First-principles data

Ca3PdAs4 (Immm), on the lattice of Sr3PdAs4
functional: r2SCAN
lowest zone-center optical phonon frequency (negative if imaginary): 30.57 cm^-1

GaScAl2N4 (Cm)
functional: TASK
directional harmonic mean hole mass ⟨1/mh*⟩⁻¹: 0.676 m_e